First-principles data

formula & space group & method & result \\
\hline
Nb4GaSiC2 & P-6m2, No. 187 & r2SCAN & Si 3p electron count per atom (filled states) 2.7; occupied Si 3p band center relative to the Fermi level -3.28 eV; C 2p electron count per atom (filled states) 3.1; occupied C 2p band center relative to the Fermi level -4.62 eV \\
Ba3PdZn & P21/m, No. 11 & r2SCAN & Ba 5p electron count per atom (filled states) 6.0; occupied Ba 5p band center relative to the Fermi level -14.42 eV; Pd 4d electron count per atom (filled states) 9.7; occupied Pd 4d band center relative to the Fermi level -2.77 eV; Zn 3d electron count per atom (filled states) 10; occupied Zn 3d band center relative to the Fermi level -7.32 eV \\
Sr2C2At & C2/c, No. 15 & r2SCAN+rVV10 & C 2p electron count per atom (filled states) 3.4; occupied C 2p band center relative to the Fermi level -4.74 eV; At 6p electron count per atom (filled states) 5.7; occupied At 6p band center relative to the Fermi level -4.96 eV \\
KLiCrCl6 & C2, No. 5 & r2SCAN+U+rVV10 & K 3p electron count per atom (filled states) 6.0; normalized first moment of the occupied K 3p projected density of states about the VBM -11.31 eV; Cr 3d electron count per atom (filled states) 4.4; normalized first moment of the occupied Cr 3d projected density of states about the VBM -2.51 eV; Cl 3p electron count per atom (filled states) 5.5; normalized first moment of the occupied Cl 3p projected density of states about the VBM -1.55 eV \\
V5FeSi2 & P-4m2 & r2SCAN & V 3d electron count per atom (filled states) 4.1; occupied V 3d band center relative to the Fermi level -1.86 eV; Fe 3d electron count per atom (filled states) 6.9; occupied Fe 3d band center relative to the Fermi level -2.27 eV; Si 3p electron count per atom (filled states) 3.2; occupied Si 3p band center relative to the Fermi level -3.88 eV \\
Cs6SI2Cl2 & C2/m, No. 12 & r2SCAN+rVV10 & Cl 3p electron count per atom (filled states) 5.8; normalized first moment of the occupied Cl 3p projected density of states about the VBM -2.99 eV \\
ordered Cs2AgSb0.5P0.5 & Amm2, No. 38 & r2SCAN+rVV10 & Sb 5p electron count per atom (filled states) 4.6; normalized first moment of the occupied Sb 5p projected density of states about the VBM -1.01 eV; P 3p electron count per atom (filled states) 4.6; normalized first moment of the occupied P 3p projected density of states about the VBM -1.09 eV \\
La2AgAu & P21/m, No. 11 & r2SCAN & La 5d electron count per atom (filled states) 2.2; occupied La 5d band center relative to the Fermi level -1.89 eV; La 4f electron count per atom (filled states) 0.1; occupied La 4f band center relative to the Fermi level -2.01 eV; Ag 4d electron count per atom (filled states) 9.7; occupied Ag 4d band center relative to the Fermi level -5.24 eV \\
C20H22N4O6 & P-1 & r2SCAN+rVV10 & N 2p electron count per atom (filled states) 2.7; normalized first moment of the occupied N 2p projected density of states about the VBM -5.78 eV \\
V2CS2 & R-3m, No. 166 & r2SCAN+rVV10 & V 3d electron count per atom (filled states) 3.8; occupied V 3d band center relative to the Fermi level -3.38 eV; C 2p electron count per atom (filled states) 3.3; occupied C 2p band center relative to the Fermi level -4.63 eV; S 3p electron count per atom (filled states) 4.3; occupied S 3p band center relative to the Fermi level -3.62 eV \\
TbPdGa & Pnma & r2SCAN & Tb 5d electron count per atom (filled states) 2.0; occupied Tb 5d band center relative to the Fermi level -2.50 eV; Pd 4d electron count per atom (filled states) 9.2; occupied Pd 4d band center relative to the Fermi level -3.58 eV; Ga 4s electron count per atom (filled states) 1.2; occupied Ga 4s band center relative to the Fermi level -6.62 eV \\
Sc6Mg2ON & Fm-3m & r2SCAN & Sc 3d electron count per atom (filled states) 1.9; occupied Sc 3d band center relative to the Fermi level -1.41 eV; O 2p electron count per atom (filled states) 5.0; occupied O 2p band center relative to the Fermi level -6.55 eV; N 2p electron count per atom (filled states) 4.3; occupied N 2p band center relative to the Fermi level -4.42 eV \\
CoRh2Zn & Fm-3m, No. 225 & r2SCAN & Co 3d electron count per atom (filled states) 7.4; occupied Co 3d band center relative to the Fermi level -3.71 eV; Rh 4d electron count per atom (filled states) 8.5; occupied Rh 4d band center relative to the Fermi level -2.71 eV; Zn 3d electron count per atom (filled states) 10; occupied Zn 3d band center relative to the Fermi level -7.18 eV \\
BaSbSe2F & P-1 & r2SCAN+rVV10 & Ba 5p electron count per atom (filled states) 6.0; normalized first moment of the occupied Ba 5p projected density of states about the VBM -11.39 eV; Sb 5s electron count per atom (filled states) 1.8; normalized first moment of the occupied Sb 5s projected density of states about the VBM -8.30 eV; Sb 5p electron count per atom (filled states) 2.3; normalized first moment of the occupied Sb 5p projected density of states about the VBM -2.76 eV \\
K7O2IBr2 & I4/mmm, No. 139 & r2SCAN+rVV10 & Br 4p electron count per atom (filled states) 5.7; normalized first moment of the occupied Br 4p projected density of states about the VBM -4.04 eV \\
Rb3CmF8 & I4/mmm, No. 139 & r2SCAN & F 2p electron count per atom (filled states) 5.5; normalized first moment of the occupied F 2p projected density of states about the VBM -1.58 eV \\